[GGA-PBEsol] Cu at the W Σ3 (111) symmetric tilt GB with [1-10] tilt axis (bcc), area per solute atom of 0.70 nm² (remark: the same calculation in r2SCAN missed its lab check): segregation energy from a substitutional site in bulk W (negative if bound) (most stable site) = -1.30 eV